[r²SCAN] monoclinic Na2OsO5 [P2_1/c, monoclinic]: E_form = -1.41 eV atom⁻¹
[r2SCAN+rVV10] orthorhombic Zr2Hg3In3 [Pmmm, orthorhombic]: E_form = -0.32 eV atom⁻¹
[r²SCAN] hexagonal PaFeAl [P-62m, hexagonal]: E_form = -0.23 eV atom⁻¹
[r²SCAN] CeZr3O8 [I-42m]: E_form = -3.68 eV atom⁻¹
[r2SCAN+rVV10] monoclinic GeICl3 [P2_1/m, monoclinic]: E_form = -0.93 eV atom⁻¹
[r2SCAN+rVV10] orthorhombic CuGeAsS [Pmn2_1, orthorhombic]: E_form = -0.26 eV atom⁻¹
[HSEsol] tetragonal Ag16ScGa8Al7Se32 [I-4, tetragonal]: E_form = -0.68 eV atom⁻¹
[r²SCAN] tetragonal Ti8Pd24C [I4/mmm, tetragonal], NM calculation: E_form = -0.57 eV atom⁻¹